Crystal & Symmetry & Theory & Result \\
\hline
bismuth triborate & Pca2$_{1}$ & DFT-r2SCAN & u$_{rms}$(Bi) along a at 298 K 0.077 angstrom; square root of the b-axis mean-square displacement of Bi at 298 K 0.069 angstrom; root mean square atomic displacement (Bi, ∥ c, 298 K) 0.076 angstrom; u$_{rms}$(B) along a at 298 K 0.060 angstrom; square root of the b-axis mean-square displacement of B at 298 K 0.061 angstrom; root mean square atomic displacement (B, ∥ c, 298 K) 0.059 angstrom \\
Ba3Zn3(TeO6)(PO4)2 & P321 & DFT-r2SCAN & root mean square atomic displacement (Te, ∥ c, 298 K) 0.067 angstrom; rms vibrational amplitude of tellurium in a direction perpendicular to c at 298 K 0.084 angstrom; root mean square atomic displacement (O, ∥ c, 298 K) 0.102 angstrom; rms vibrational amplitude of oxygen in a direction perpendicular to c at 298 K 0.113 angstrom \\
Cu2ScGaO4 & P-3m1 & DFT-r2SCAN & root mean square atomic displacement (O, ∥ c, 298 K) 0.067 angstrom; rms vibrational amplitude of oxygen in a direction perpendicular to c at 298 K 0.078 angstrom \\
Y$_{3}$RuO$_{7}$ & Amm2 & DFT-r2SCAN & u$_{rms}$(O) along a at 298 K 0.076 angstrom; square root of the b-axis mean-square displacement of O at 298 K 0.093 angstrom; root mean square atomic displacement (O, ∥ c, 298 K) 0.112 angstrom \\
CsNi(CN)$_{2}$Cl & I4/mmm & DFT-r2SCAN & root mean square atomic displacement (Cs, ∥ c, 298 K) 0.209 angstrom; rms vibrational amplitude of cesium in a direction perpendicular to c at 298 K 0.166 angstrom; root mean square atomic displacement (Ni, ∥ c, 298 K) 0.160 angstrom; rms vibrational amplitude of nickel in a direction perpendicular to c at 298 K 0.089 angstrom; root mean square atomic displacement (C, ∥ c, 298 K) 0.159 angstrom; rms vibrational amplitude of carbon in a direction perpendicular to c at 298 K 0.106 angstrom \\
zircon-type erbium orthovanadate & - & DFT-r2SCAN & root mean square atomic displacement (Er, ∥ c, 298 K) 0.063 angstrom; rms vibrational amplitude of erbium in a direction perpendicular to c at 298 K 0.069 angstrom; root mean square atomic displacement (V, ∥ c, 298 K) 0.058 angstrom; rms vibrational amplitude of vanadium in a direction perpendicular to c at 298 K 0.068 angstrom; root mean square atomic displacement (O, ∥ c, 298 K) 0.085 angstrom; rms vibrational amplitude of oxygen in a direction perpendicular to c at 298 K 0.098 angstrom \\
PrMnGeO$_{5}$ & P$\bar{1}$ & r2SCAN+U & u$_{rms}$(Pr) along a at 298 K 0.065 angstrom; square root of the b-axis mean-square displacement of Pr at 298 K 0.073 angstrom; root mean square atomic displacement (Pr, ∥ c, 298 K) 0.074 angstrom; u$_{rms}$(Mn) along a at 298 K 0.073 angstrom; square root of the b-axis mean-square displacement of Mn at 298 K 0.065 angstrom; root mean square atomic displacement (Mn, ∥ c, 298 K) 0.059 angstrom \\
BaSF & C2/m & DFT-r2SCAN & u$_{rms}$(Ba) along a at 298 K 0.097 angstrom; square root of the b-axis mean-square displacement of Ba at 298 K 0.098 angstrom; root mean square atomic displacement (Ba, ∥ c, 298 K) 0.108 angstrom; u$_{rms}$(S) along a at 298 K 0.115 angstrom; square root of the b-axis mean-square displacement of S at 298 K 0.127 angstrom; root mean square atomic displacement (S, ∥ c, 298 K) 0.120 angstrom \\
InCrO$_{4}$ & Cmcm & r2SCAN+U & u$_{rms}$(O) along a at 298 K 0.096 angstrom; square root of the b-axis mean-square displacement of O at 298 K 0.102 angstrom; root mean square atomic displacement (O, ∥ c, 298 K) 0.089 angstrom \\
DyBi$_{2}$O$_{4}$Cl & P4/mmm & DFT-r2SCAN & root mean square atomic displacement (Dy, ∥ c, 298 K) 0.087 angstrom; rms vibrational amplitude of dysprosium in a direction perpendicular to c at 298 K 0.069 angstrom; root mean square atomic displacement (Bi, ∥ c, 298 K) 0.076 angstrom; rms vibrational amplitude of bismuth in a direction perpendicular to c at 298 K 0.074 angstrom; root mean square atomic displacement (O, ∥ c, 298 K) 0.094 angstrom; rms vibrational amplitude of oxygen in a direction perpendicular to c at 298 K 0.078 angstrom \\
Na$_{5}$Dy$_{4}$Si$_{4}$O$_{16}$F & I$\bar{4}$ & DFT-r2SCAN & root mean square atomic displacement (O, ∥ c, 298 K) 0.090 angstrom; rms vibrational amplitude of oxygen in a direction perpendicular to c at 298 K 0.088 angstrom; root mean square atomic displacement (F, ∥ c, 298 K) 0.116 angstrom; rms vibrational amplitude of fluorine in a direction perpendicular to c at 298 K 0.092 angstrom \\
CaAsP$_{2}$ & P$\bar{1}$ & DFT-r2SCAN & u$_{rms}$(Ca) along a at 298 K 0.094 angstrom; square root of the b-axis mean-square displacement of Ca at 298 K 0.112 angstrom; root mean square atomic displacement (Ca, ∥ c, 298 K) 0.113 angstrom; u$_{rms}$(As) along a at 298 K 0.092 angstrom; square root of the b-axis mean-square displacement of As at 298 K 0.098 angstrom; root mean square atomic displacement (As, ∥ c, 298 K) 0.098 angstrom \\
Mg$_{3}$Se$_{2}$S & Immm & DFT-r2SCAN & u$_{rms}$(Mg) along a at 298 K 0.103 angstrom; square root of the b-axis mean-square displacement of Mg at 298 K 0.105 angstrom; root mean square atomic displacement (Mg, ∥ c, 298 K) 0.102 angstrom; u$_{rms}$(Se) along a at 298 K 0.085 angstrom; square root of the b-axis mean-square displacement of Se at 298 K 0.082 angstrom; root mean square atomic displacement (Se, ∥ c, 298 K) 0.085 angstrom \\
Zn$_{2}$NiSeO$_{6}$ & C2/c & r2SCAN+U & u$_{rms}$(Se) along a at 298 K 0.062 angstrom; square root of the b-axis mean-square displacement of Se at 298 K 0.059 angstrom; root mean square atomic displacement (Se, ∥ c, 298 K) 0.054 angstrom; u$_{rms}$(O) along a at 298 K 0.085 angstrom; square root of the b-axis mean-square displacement of O at 298 K 0.078 angstrom; root mean square atomic displacement (O, ∥ c, 298 K) 0.073 angstrom \\
GaO & P41212 & DFT-r2SCAN & root mean square atomic displacement (Ga, ∥ c, 298 K) 0.071 angstrom; rms vibrational amplitude of gallium in a direction perpendicular to c at 298 K 0.086 angstrom; root mean square atomic displacement (O, ∥ c, 298 K) 0.082 angstrom; rms vibrational amplitude of oxygen in a direction perpendicular to c at 298 K 0.112 angstrom \\
Cu$_{2}$FeSiS$_{4}$ & Pmn2$_{1}$ & DFT-r2SCAN & u$_{rms}$(Si) along a at 298 K 0.084 angstrom; square root of the b-axis mean-square displacement of Si at 298 K 0.085 angstrom; root mean square atomic displacement (Si, ∥ c, 298 K) 0.083 angstrom; u$_{rms}$(S) along a at 298 K 0.092 angstrom; square root of the b-axis mean-square displacement of S at 298 K 0.091 angstrom; root mean square atomic displacement (S, ∥ c, 298 K) 0.089 angstrom \\
Ni5Si & Cmmm & DFT-r2SCAN & u$_{rms}$(Ni) along a at 298 K 0.067 angstrom; square root of the b-axis mean-square displacement of Ni at 298 K 0.067 angstrom; root mean square atomic displacement (Ni, ∥ c, 298 K) 0.066 angstrom; u$_{rms}$(Si) along a at 298 K 0.070 angstrom; square root of the b-axis mean-square displacement of Si at 298 K 0.073 angstrom; root mean square atomic displacement (Si, ∥ c, 298 K) 0.070 angstrom \\
Tl2SiSe3 & P-1 & r2SCAN+rVV10 & u$_{rms}$(Se) along a at 298 K 0.173 angstrom; square root of the b-axis mean-square displacement of Se at 298 K 0.169 angstrom; root mean square atomic displacement (Se, ∥ c, 298 K) 0.150 angstrom \\
Cu$_{2}$(PO$_{4}$)F & C2/c & DFT-r2SCAN & u$_{rms}$(O) along a at 298 K 0.095 angstrom; square root of the b-axis mean-square displacement of O at 298 K 0.089 angstrom; root mean square atomic displacement (O, ∥ c, 298 K) 0.086 angstrom; u$_{rms}$(F) along a at 298 K 0.083 angstrom; square root of the b-axis mean-square displacement of F at 298 K 0.114 angstrom; root mean square atomic displacement (F, ∥ c, 298 K) 0.110 angstrom \\
orthorhombic sodium tantalate & Pnma & DFT-r2SCAN & u$_{rms}$(Na) along a at 298 K 0.124 angstrom; square root of the b-axis mean-square displacement of Na at 298 K 0.118 angstrom; root mean square atomic displacement (Na, ∥ c, 298 K) 0.108 angstrom; u$_{rms}$(Ta) along a at 298 K 0.059 angstrom; square root of the b-axis mean-square displacement of Ta at 298 K 0.063 angstrom; root mean square atomic displacement (Ta, ∥ c, 298 K) 0.060 angstrom \\
SrCaCo(PO4)2 & P-1 & r2SCAN+U & u$_{rms}$(Co) along a at 298 K 0.091 angstrom; square root of the b-axis mean-square displacement of Co at 298 K 0.085 angstrom; root mean square atomic displacement (Co, ∥ c, 298 K) 0.085 angstrom; u$_{rms}$(P) along a at 298 K 0.076 angstrom; square root of the b-axis mean-square displacement of P at 298 K 0.073 angstrom; root mean square atomic displacement (P, ∥ c, 298 K) 0.077 angstrom \\
Ni$_{3}$Mo$_{2}$O$_{8}$(TeO$_{3}$) & C2/m & r2SCAN+U & u$_{rms}$(Te) along a at 298 K 0.065 angstrom; square root of the b-axis mean-square displacement of Te at 298 K 0.076 angstrom; root mean square atomic displacement (Te, ∥ c, 298 K) 0.071 angstrom; u$_{rms}$(O) along a at 298 K 0.087 angstrom; square root of the b-axis mean-square displacement of O at 298 K 0.086 angstrom; root mean square atomic displacement (O, ∥ c, 298 K) 0.090 angstrom \\
YGe$_{3}$ & Cmcm & DFT-r2SCAN & u$_{rms}$(Y) along a at 298 K 0.072 angstrom; square root of the b-axis mean-square displacement of Y at 298 K 0.076 angstrom; root mean square atomic displacement (Y, ∥ c, 298 K) 0.072 angstrom; u$_{rms}$(Ge) along a at 298 K 0.098 angstrom; square root of the b-axis mean-square displacement of Ge at 298 K 0.086 angstrom; root mean square atomic displacement (Ge, ∥ c, 298 K) 0.092 angstrom \\
Be$_{2}$PN$_{3}$ & Cmc2$_{1}$ & DFT-r2SCAN & u$_{rms}$(N) along a at 298 K 0.054 angstrom; square root of the b-axis mean-square displacement of N at 298 K 0.053 angstrom; root mean square atomic displacement (N, ∥ c, 298 K) 0.053 angstrom \\